* Ag1 F6 Ni1 Y1 [P$\bar{3}$1c, no. 163]: r2SCAN+U elastic constant (C11) 105 GPa, elastic constant (C12) 69.7 GPa, elastic constant (C13) 39.1 GPa, elastic constant (C33) 37.7 GPa, elastic constant (C44) 13.1 GPa, elastic constant (C15) 3.9 GPa
* Co2 Hf3 Zr2 [C2/m, no. 12]: r2SCAN elastic constant (C46) 2.0 GPa
* P4 Re3 [C2/m, no. 12]: r2SCAN elastic constant (C46) 18.8 GPa
* Co1 Ni1 P2 Y1 [I$\bar{4}$m2, no. 119]: r2SCAN elastic constant (C11) 295 GPa, elastic constant (C12) 63.3 GPa, elastic constant (C13) 105 GPa, elastic constant (C33) 235 GPa, elastic constant (C44) 122 GPa, elastic constant (C66) 82.2 GPa